DFT results

formula & symmetry & method & shear modulus [GPa] & Young's modulus [GPa] \\
\hline
Sn$_{4}$Na$_{2}$O$_{9}$ & P$\bar{3}$c1 & DFT-r2SCAN & 67 & 172 \\
Ni$_{6}$TiSi & P4/mmm & DFT-r2SCAN & 100 & 261 \\